DFT results

monoclinic CsAuAlF₆ (#5); DFT-r2SCAN; lowest q = 0 optical phonon frequency ν_opt (minus sign if imaginary) -35.01 cm^-1
monoclinic BiGaO₃ (#8), at 6 GPa; r²SCAN+D3(BJ)-ATM; lowest q = 0 optical phonon frequency ν_opt (minus sign if imaginary) 63.60 cm^-1; mean high-frequency relative permittivity 5.344; polarization-averaged long-wavelength refractive index 2.312
orthorhombic Cs₃NbO₂S₂ (#44); DFT-PBEsol; lowest q = 0 optical phonon frequency ν_opt (minus sign if imaginary) 41.73 cm^-1; mean high-frequency relative permittivity 3.054; polarization-averaged long-wavelength refractive index 1.748
rhombohedral AuIrSe₂ (#166); PET-OMat-S (machine-learned potential); lowest q = 0 optical phonon frequency ν_opt (minus sign if imaginary) 63.57 cm^-1
tetragonal Ba₂IrO₄ (#139), -1% biaxial strain in the (110) plane; DFT-PBEsol; lowest q = 0 optical phonon frequency ν_opt (minus sign if imaginary) 94.36 cm^-1
tetragonal Nb₂AlSb₃ (#115); MACE-MPA-0 (machine-learned potential); lowest q = 0 optical phonon frequency ν_opt (minus sign if imaginary) 94.31 cm^-1
hexagonal ordered W₀.₇₅Mo₀.₂₅N (#187); DFT-PBEsol; lowest q = 0 optical phonon frequency ν_opt (minus sign if imaginary) 68.97 cm^-1
cubic Sn₃InN (#221); DFT-r2SCAN; lowest q = 0 optical phonon frequency ν_opt (minus sign if imaginary) -218.3 cm^-1
rhombohedral Pb₂CdSn₂S₅ (#166), +1.5% biaxial strain in the (0001) plane; DFT-r2SCAN; lowest q = 0 optical phonon frequency ν_opt (minus sign if imaginary) -41.58 cm^-1
Li2SiS3 (Cmc21), at 4 GPa; DFT-r2SCAN; lowest q = 0 optical phonon frequency ν_opt (minus sign if imaginary) 88.97 cm^-1; mean high-frequency relative permittivity 4.244; polarization-averaged long-wavelength refractive index 2.060
tetragonal HfTiMoAu (#99); DFT-PBEsol; lowest q = 0 optical phonon frequency ν_opt (minus sign if imaginary) 97.28 cm^-1
TiRh5 (Cmmm), at 5 GPa; DFT-r2SCAN; lowest q = 0 optical phonon frequency ν_opt (minus sign if imaginary) 142.0 cm^-1
rhombohedral ordered In₀.₆Al₀.₄As (#160), +3% uniaxial strain along [0001]; DFT-r2SCAN; lowest q = 0 optical phonon frequency ν_opt (minus sign if imaginary) 35.83 cm^-1
wolframite-type zinc molybdate, -4.5% biaxial strain in the (100) plane, other dimensions held; DFT-r2SCAN; lowest q = 0 optical phonon frequency ν_opt (minus sign if imaginary) 124.1 cm^-1
tetragonal V₂Ru (#123); DFT-r2SCAN; lowest q = 0 optical phonon frequency ν_opt (minus sign if imaginary) 98.07 cm^-1
tetragonal LaCd₂HgSi (#107); DFT-HSE06; lowest q = 0 optical phonon frequency ν_opt (minus sign if imaginary) 58.54 cm^-1
orthorhombic SrScAl₂ (#38); DFT-HSE06; lowest q = 0 optical phonon frequency ν_opt (minus sign if imaginary) 117.1 cm^-1
Heusler MnCo2Si (Fm-3m); DFT-r2SCAN; lowest q = 0 optical phonon frequency ν_opt (minus sign if imaginary) 274.4 cm^-1
cubic TaRhNi₄ (#216); DFT-HSE06; lowest q = 0 optical phonon frequency ν_opt (minus sign if imaginary) 129.7 cm^-1
trigonal Tl₂Ga₂S₃Te (#156); rVV10; lowest q = 0 optical phonon frequency ν_opt (minus sign if imaginary) 16.00 cm^-1
orthorhombic Ga₂Al₂N₃P (#35), +0.5% biaxial strain in the (001) plane; DFT-r2SCAN; lowest q = 0 optical phonon frequency ν_opt (minus sign if imaginary) 154.6 cm^-1
orthorhombic AuAlSSe (#24); DFT-PBEsol; lowest q = 0 optical phonon frequency ν_opt (minus sign if imaginary) -38.02 cm^-1
Al5AsSb4 (R3m), +2.25% shear strain between [0001] and [11-20]; MACE-MPA-0 (machine-learned potential); lowest q = 0 optical phonon frequency ν_opt (minus sign if imaginary) 37.22 cm^-1
orthorhombic Zn₃Se₂Te (#25); DFT-PBEsol; lowest q = 0 optical phonon frequency ν_opt (minus sign if imaginary) 40.73 cm^-1